Simulation summary

compound & case & theory & remark & initial-state In 1s core-level shift (CLS) from the mean In binding energy in the defect-free film [eV] & In 1s binding energy shift without final-state effects, relative to the same atom in the absence of the defect [eV] \\
\hline
In$_2$O$_3$ with an amorphous structure & In atom (bonded to 5 O; 3.52 Å from the defect) at an O vacancy holding one H (charge +1; as H on metal; the missing O was bonded to 4 In; nearest metals In at 2.3 Å, In at 2.4 Å, In at 2.5 Å, In at 2.5 Å and In at 3.0 Å) & r2SCAN & not checked against measurements; a learned potential made the glass; without the cell's charged background, about 0.2 eV higher per unit of positive charge; with the core hole its sign may differ & 0.25 & -0.07 \\
amorphous In-Zn-O with In:Zn = 5:1 & In atom (bonded to 4 O and 1 H; to 4 O without the defect; 1.94 Å from the defect) at interstitial H (charge -1; as H on metal; nearest metals In at 1.8 Å, In at 1.9 Å, In at 2.1 Å, Zn at 3.1 Å and In at 3.4 Å) & r2SCAN & not checked against measurements; a learned potential made the glass; the structure isn't a minimum in HSE06; usually not the lowest form at this charge; without the cell's charged background, about 0.2 eV higher per unit of positive charge; with the core hole its sign may differ & 0.02 & -0.33 \\
amorphous In-Ga-O with In:Ga = 2:1 & In atom (bonded to 5 O and 1 H; to 6 O without the defect; 2.06 Å from the defect) at an O vacancy holding two H (charge 0; as two H on metals; the missing O was bonded to 1 In and 2 Ga; nearest metals Ga at 1.9 Å, Ga at 2.0 Å, In at 2.5 Å, In at 3.1 Å and In at 3.3 Å) & r2SCAN & not checked against measurements; a learned potential made the glass; with the core hole its sign may differ & 0.42 & 0.06 \\
amorphous In-Zn-O with In:Zn = 1:2 & In atom (bonded to 4 O; to 5 O without the defect; 3.50 Å from the defect) at interstitial H (charge +1; as a hydroxyl; nearest metals In at 2.5 Å, In at 2.5 Å, In at 2.6 Å, In at 2.7 Å and In at 3.5 Å) & r2SCAN & not checked against measurements; a learned potential made the glass; includes a lasting rearrangement of the glass; without the cell's charged background, about 0.2 eV higher per unit of positive charge; with the core hole its sign may differ & 0.38 & 0.20 \\
amorphous In-Zn-O with In:Zn = 2:1 & In atom (bonded to 5 O; 2.97 Å from the defect) at an O vacancy holding one H (charge -1; as H on metal; the missing O was bonded to 3 In; nearest metals In at 1.7 Å, In at 2.3 Å, In at 2.5 Å, In at 3.0 Å and In at 3.0 Å) & r2SCAN & not checked against measurements; a learned potential made the glass; the structure isn't a minimum in HSE06; it may ionize in a larger cell; metals trap two of the electrons, and in HSE06 such forms are almost never as stable as charge +1; without the cell's charged background, about 0.2 eV higher per unit of positive charge; with the core hole its sign may differ & 0.20 & 0.16 \\
amorphous In-Ga oxide (In:Ga = 1:2) & In atom (bonded to 5 O; to 6 O without the defect; 2.68 Å from the defect) at an O vacancy holding one H (charge +1; as H on metal; the missing O was bonded to 3 In and 1 Ga; nearest metals Ga at 1.9 Å, In at 2.1 Å, In at 2.3 Å, In at 2.7 Å and In at 3.6 Å) & r2SCAN & not checked against measurements; a learned potential made the glass; without the cell's charged background, about 0.2 eV higher per unit of positive charge; with the core hole its sign may differ & 0.08 & -0.18 \\
amorphous In-Ga-O with In:Ga = 1:1 & In atom (bonded to 4 O and 1 H; to 5 O without the defect; 2.01 Å from the defect) at an O vacancy holding two H (charge +2; as one H on metal and a hydroxyl; the missing O was bonded to 3 In and 1 Ga; nearest metals In at 2.0 Å, In at 2.2 Å, Ga at 2.4 Å, In at 2.8 Å and In at 3.8 Å) & r2SCAN & not checked against measurements; a learned potential made the glass; without the cell's charged background, about 0.2 eV higher per unit of positive charge; with the core hole its sign may differ & 0.64 & 0.55 \\
amorphous In-Ga-O with In:Ga = 3:1 & In atom (bonded to 5 O and 1 H; to 6 O without the defect; 2.22 Å from the defect) at an O vacancy holding two H (charge +2; as one H on metal and a hydroxyl; the missing O was bonded to 4 In; nearest metals In at 2.2 Å, In at 2.2 Å, In at 2.2 Å, In at 2.7 Å and In at 3.8 Å) & r2SCAN & not checked against measurements; a learned potential made the glass; without the cell's charged background, about 0.2 eV higher per unit of positive charge; with the core hole its sign may differ & 0.54 & 0.45 \\